Task: estimate the r²SCAN+rVV10 result for Cd3TeSe2 in Fdd2.
Answer: magnetic moment 0.0 μB per atom

Q: What does r²SCAN+rVV10 give for Hf4Bi3Te in Pmmn?
A: The magnetic moment is 0.0 μB per atom.

Task: estimate the r²SCAN+rVV10 result for Sr4GeAs4 in P-43n.
Answer: magnetic moment 0.0 μB per atom

Task: estimate the r²SCAN result for NdMg12 in I4/mmm (remark: 4f moments left out).
Answer: magnetic moment 0.0 μB per atom

Q: What does r²SCAN+U+rVV10 give for orthorhombic CuGeO3 in Pmma?
A: The magnetic moment is 0.0 μB per atom.

Q: What does r²SCAN+rVV10 give for NdZrSb in I4/mmm (remark: 4f moments left out; the magnetic order is undecided)?
A: The magnetic moment is 0.1 μB per atom.

Q: What does optB86b-vdW give for AlS in P6_3/mmc?
A: The magnetic moment is 0.0 μB per atom.

Task: estimate the GGA-PBEsol result for Sc3MgRu2 in P4/mmm.
Answer: magnetic moment 0.0 μB per atom

Task: estimate the r²SCAN result for SrMg6Si2 in P4/mmm.
Answer: magnetic moment 0.0 μB per atom

Task: estimate the r²SCAN result for ZrMoAl in Amm2.
Answer: magnetic moment 0.0 μB per atom

Task: estimate the r²SCAN+rVV10 result for beta-SnSe in Cmcm.
Answer: magnetic moment 0.0 μB per atom

Task: estimate the DFT-LDA result for RuPt7 in Fm-3m.
Answer: magnetic moment 0.0 μB per atom

Task: estimate the r²SCAN result for SrGaSiH in P3m1.
Answer: magnetic moment 0.0 μB per atom

Q: What does r²SCAN give for Ba3Ni2O6 in I4/mmm (remark: the magnetic order is undecided)?
A: The magnetic moment is 0.0 μB per atom.

Task: estimate the r²SCAN result for BSb in F-43m.
Answer: magnetic moment 0.0 μB per atom

Q: What does HSE give for La3AlS6 in Cmc2_1?
A: The magnetic moment is 0.0 μB per atom.

Task: estimate the r²SCAN+rVV10 result for CuCrP2Se6 in C2 (remark: the magnetic order is undecided).
Answer: magnetic moment 0.3 μB per atom

Task: estimate the r²SCAN result for NiCoAs2S2 in P2_1.
Answer: magnetic moment 0.2 μB per atom

Q: What does r²SCAN+U give for Mn16Si15O44(PO4) in P1 (remark: the magnetic order is undecided)?
A: The magnetic moment is 0.0 μB per atom.

Task: estimate the r²SCAN result for LaNb8O14 in Pbam.
Answer: magnetic moment 0.0 μB per atom

Task: estimate the r²SCANh result for Cu2HgIn2S5 in Cm.
Answer: magnetic moment 0.0 μB per atom

Q: What does r²SCANh give for ScIn8Ga16Al7O48 in C2?
A: The magnetic moment is 0.0 μB per atom.

Task: estimate the r²SCAN+rVV10 result for LaAgTe2 in P2/m.
Answer: magnetic moment 0.0 μB per atom

Q: What does r²SCAN+rVV10 give for YIrGe in Pnma?
A: The magnetic moment is 0.0 μB per atom.

Task: estimate the r²SCAN result for Zn2GeS4 in I-42m.
Answer: magnetic moment 0.0 μB per atom

Task: estimate the r²SCAN+rVV10 result for Th3Pd4 in R-3.
Answer: magnetic moment 0.0 μB per atom

Q: What does HSEsol give for NaCaLuF6 in P3?
A: The magnetic moment is 0.0 μB per atom.

Q: What does r²SCAN give for Ti8Si in I4/mmm?
A: The magnetic moment is 0.0 μB per atom.

Task: estimate the r²SCAN result for NaCu7Sb8F48 in Fm-3m (remark: the magnetic order is undecided).
Answer: magnetic moment 0.0 μB per atom

Q: What does r²SCAN give for V6NiRh in Pm-3?
A: The magnetic moment is 0.0 μB per atom.

Task: estimate the r²SCAN result for Fe4CoSi in P4/mmm.
Answer: magnetic moment 0.0 μB per atom

Q: What does r²SCAN+U give for NaCaMnO4 in Pnma?
A: The magnetic moment is 0.0 μB per atom.